DFT results

Task: estimate the r2SCAN meta-GGA result for monoclinic NaLi2Cu2O4 [No. 12].
Answer: shear modulus μ 44.2 GPa, tensile modulus 111 GPa, Poisson's ratio 0.26, ρ 4.02 g/cm^3, bulk modulus 59.4 GPa and universal anisotropy index (5G_V/GR + KV/KR − 6) 3.3

Task: estimate the r2SCAN meta-GGA result for rhombohedral RuPd2Pt2 [No. 166].
Answer: shear modulus μ 76.0 GPa, tensile modulus 206 GPa, Poisson's ratio 0.36, ρ 15.8 g/cm^3, bulk modulus 241 GPa and universal anisotropy index (5G_V/GR + KV/KR − 6) 0.61

Q: What does r2SCAN meta-GGA give for tetragonal Sc4MgNi5 [No. 123]?
A: The shear modulus μ is 49.0 GPa, the tensile modulus is 128 GPa, the Poisson's ratio is 0.31, the ρ is 5.42 g/cm^3, the bulk modulus is 110 GPa and the universal anisotropy index (5G_V/GR + KV/KR − 6) is 0.08.

Task: estimate the r2SCAN meta-GGA result for La2In3Sn3 [Pmmm].
Answer: shear modulus μ 25.9 GPa, tensile modulus 67.6 GPa, Poisson's ratio 0.30, ρ 7.42 g/cm^3, bulk modulus 57.1 GPa and universal anisotropy index (5G_V/GR + KV/KR − 6) 0.26

Q: What does r2SCAN meta-GGA give for rhombohedral La3Ir7Ge2 [No. 166]?
A: The shear modulus μ is 76.9 GPa, the tensile modulus is 203 GPa, the Poisson's ratio is 0.32, the ρ is 14.3 g/cm^3, the bulk modulus is 186 GPa and the universal anisotropy index (5G_V/GR + KV/KR − 6) is 0.29.

Q: What does r2SCAN meta-GGA give for cubic Mn3Co20B6 [No. 225]?
A: The shear modulus μ is 107 GPa, the tensile modulus is 273 GPa, the Poisson's ratio is 0.27, the ρ is 8.23 g/cm^3, the bulk modulus is 200 GPa and the universal anisotropy index (5G_V/GR + KV/KR − 6) is 0.07.

Q: What does r2SCAN+rVV10 give for cubic MnAu3Te4 [No. 215]?
A: The shear modulus μ is 14.2 GPa, the tensile modulus is 37.9 GPa, the Poisson's ratio is 0.33, the ρ is 9.05 g/cm^3, the bulk modulus is 37.6 GPa and the universal anisotropy index (5G_V/GR + KV/KR − 6) is 0.28.

Q: What does r2SCAN+rVV10 give for C12H4N2S2 [P-1]?
A: The shear modulus μ is 5.4 GPa, the tensile modulus is 14.2 GPa, the Poisson's ratio is 0.32, the ρ is 1.67 g/cm^3, the bulk modulus is 12.2 GPa and the universal anisotropy index (5G_V/GR + KV/KR − 6) is 5.9.

Q: What does r2SCAN meta-GGA give for tetragonal Ti2PdZn5 [No. 139]?
A: The shear modulus μ is 58.2 GPa, the tensile modulus is 151 GPa, the Poisson's ratio is 0.29, the ρ is 7.52 g/cm^3, the bulk modulus is 122 GPa and the universal anisotropy index (5G_V/GR + KV/KR − 6) is 1.2.

Task: estimate the r2SCAN meta-GGA result for Ba2Pd2Zn [Immm].
Answer: shear modulus μ 13.5 GPa, tensile modulus 36.3 GPa, Poisson's ratio 0.35, ρ 6.88 g/cm^3, bulk modulus 36.8 GPa and universal anisotropy index (5G_V/GR + KV/KR − 6) 0.95

Task: estimate the r2SCAN meta-GGA result for tetragonal Ca2Zn [No. 140].
Answer: shear modulus μ 13.6 GPa, tensile modulus 35.1 GPa, Poisson's ratio 0.29, ρ 2.60 g/cm^3, bulk modulus 27.9 GPa and universal anisotropy index (5G_V/GR + KV/KR − 6) 0.12

Task: estimate the r2SCAN meta-GGA result for rhombohedral Y2Ga3Al3 [No. 166].
Answer: shear modulus μ 44.5 GPa, tensile modulus 111 GPa, Poisson's ratio 0.24, ρ 5.03 g/cm^3, bulk modulus 71.7 GPa and universal anisotropy index (5G_V/GR + KV/KR − 6) 0.49

Q: What does r2SCAN meta-GGA give for tetragonal YPt6In [No. 123]?
A: The shear modulus μ is 70.9 GPa, the tensile modulus is 190 GPa, the Poisson's ratio is 0.34, the ρ is 17.1 g/cm^3, the bulk modulus is 201 GPa and the universal anisotropy index (5G_V/GR + KV/KR − 6) is 0.28.

Q: What does r2SCAN meta-GGA give for orthorhombic V2RhIr [No. 38]?
A: The shear modulus μ is 115 GPa, the tensile modulus is 300 GPa, the Poisson's ratio is 0.30, the ρ is 12.2 g/cm^3, the bulk modulus is 252 GPa and the universal anisotropy index (5G_V/GR + KV/KR − 6) is 0.39.

Q: What does r2SCAN+rVV10 give for triclinic C7H11NO5 [No. 2]?
A: The shear modulus μ is 6.1 GPa, the tensile modulus is 16.6 GPa, the Poisson's ratio is 0.35, the ρ is 1.54 g/cm^3, the bulk modulus is 17.4 GPa and the universal anisotropy index (5G_V/GR + KV/KR − 6) is 2.8.

Task: estimate the r2SCAN meta-GGA result for cubic MoFe3 [No. 225].
Answer: shear modulus μ 92.6 GPa, tensile modulus 241 GPa, Poisson's ratio 0.30, ρ 8.69 g/cm^3, bulk modulus 201 GPa and universal anisotropy index (5G_V/GR + KV/KR − 6) 0.07

Q: What does r2SCAN meta-GGA give for Sr4(BO3)2(O2) [P-1]?
A: The shear modulus μ is 27.1 GPa, the tensile modulus is 71.0 GPa, the Poisson's ratio is 0.31, the ρ is 4.00 g/cm^3, the bulk modulus is 56.9 GPa and the universal anisotropy index (5G_V/GR + KV/KR − 6) is 0.80.

Q: What does r2SCAN meta-GGA give for HfTi2NiCu2Al3 [Amm2]?
A: The shear modulus μ is 79.2 GPa, the tensile modulus is 201 GPa, the Poisson's ratio is 0.27, the ρ is 6.70 g/cm^3, the bulk modulus is 144 GPa and the universal anisotropy index (5G_V/GR + KV/KR − 6) is 0.68.

Task: estimate the r2SCAN meta-GGA result for Pt2NiSn [P4/mmm].
Answer: shear modulus μ 79.1 GPa, tensile modulus 210 GPa, Poisson's ratio 0.33, ρ 15.5 g/cm^3, bulk modulus 206 GPa and universal anisotropy index (5G_V/GR + KV/KR − 6) 0.15

Task: estimate the r2SCAN meta-GGA result for LaCu2In2 [C2/m].
Answer: shear modulus μ 22.1 GPa, tensile modulus 60.2 GPa, Poisson's ratio 0.37, ρ 7.61 g/cm^3, bulk modulus 73.6 GPa and universal anisotropy index (5G_V/GR + KV/KR − 6) 6.0

Task: estimate the r2SCAN meta-GGA result for monoclinic BaY2Ge3O10 [No. 11].
Answer: shear modulus μ 36.1 GPa, tensile modulus 96.1 GPa, Poisson's ratio 0.33, ρ 4.93 g/cm^3, bulk modulus 93.1 GPa and universal anisotropy index (5G_V/GR + KV/KR − 6) 1.3

Task: estimate the r2SCAN meta-GGA result for monoclinic Ti6As2O [No. 12].
Answer: shear modulus μ 80.1 GPa, tensile modulus 206 GPa, Poisson's ratio 0.28, ρ 5.73 g/cm^3, bulk modulus 158 GPa and universal anisotropy index (5G_V/GR + KV/KR − 6) 0.16

Q: What does r2SCAN meta-GGA give for HfTiNbPt [P4mm]?
A: The shear modulus μ is 55.7 GPa, the tensile modulus is 150 GPa, the Poisson's ratio is 0.35, the ρ is 12.1 g/cm^3, the bulk modulus is 166 GPa and the universal anisotropy index (5G_V/GR + KV/KR − 6) is 0.94.

Q: What does r2SCAN meta-GGA give for orthorhombic ScCoIr2B2 [No. 65]?
A: The shear modulus μ is 142 GPa, the tensile modulus is 360 GPa, the Poisson's ratio is 0.27, the ρ is 11.9 g/cm^3, the bulk modulus is 263 GPa and the universal anisotropy index (5G_V/GR + KV/KR − 6) is 0.18.

Q: What does r2SCAN+rVV10 give for triclinic C6H6KLiO7 [No. 2]?
A: The shear modulus μ is 15.0 GPa, the tensile modulus is 38.6 GPa, the Poisson's ratio is 0.29, the ρ is 1.99 g/cm^3, the bulk modulus is 23.2 GPa and the universal anisotropy index (5G_V/GR + KV/KR − 6) is 3.8.

Q: What does r2SCAN meta-GGA give for monoclinic La2MoCrC3 [No. 8]?
A: The shear modulus μ is 61.3 GPa, the tensile modulus is 156 GPa, the Poisson's ratio is 0.28, the ρ is 6.88 g/cm^3, the bulk modulus is 114 GPa and the universal anisotropy index (5G_V/GR + KV/KR − 6) is 0.94.

Q: What does r2SCAN meta-GGA give for hexagonal RhPtZn3Sn2 [No. 194]?
A: The shear modulus μ is 42.8 GPa, the tensile modulus is 115 GPa, the Poisson's ratio is 0.35, the ρ is 9.77 g/cm^3, the bulk modulus is 125 GPa and the universal anisotropy index (5G_V/GR + KV/KR − 6) is 0.20.

Q: What does r2SCAN+U give for rhombohedral SrMn(BO3)2 [No. 148]?
A: The shear modulus μ is 58.3 GPa, the tensile modulus is 151 GPa, the Poisson's ratio is 0.30, the ρ is 3.97 g/cm^3, the bulk modulus is 116 GPa and the universal anisotropy index (5G_V/GR + KV/KR − 6) is 2.5.

Task: estimate the r2SCAN meta-GGA result for tetragonal NbW5Mo2 [No. 139].
Answer: shear modulus μ 137 GPa, tensile modulus 354 GPa, Poisson's ratio 0.30, ρ 15.6 g/cm^3, bulk modulus 290 GPa and universal anisotropy index (5G_V/GR + KV/KR − 6) 0.13

Q: What does r2SCAN meta-GGA give for orthorhombic CaGd2O4 [No. 63]?
A: The shear modulus μ is 37.0 GPa, the tensile modulus is 101 GPa, the Poisson's ratio is 0.36, the ρ is 6.76 g/cm^3, the bulk modulus is 121 GPa and the universal anisotropy index (5G_V/GR + KV/KR − 6) is 10.

Task: estimate the r2SCAN meta-GGA result for Zr6GeBi2 [P-62m].
Answer: shear modulus μ 55.1 GPa, tensile modulus 142 GPa, Poisson's ratio 0.29, ρ 8.44 g/cm^3, bulk modulus 112 GPa and universal anisotropy index (5G_V/GR + KV/KR − 6) 0.08

Q: What does r2SCAN+rVV10 give for La2Sc2BiSb [I4mm]?
A: The shear modulus μ is 32.9 GPa, the tensile modulus is 84.0 GPa, the Poisson's ratio is 0.27, the ρ is 6.60 g/cm^3, the bulk modulus is 62.2 GPa and the universal anisotropy index (5G_V/GR + KV/KR − 6) is 0.48.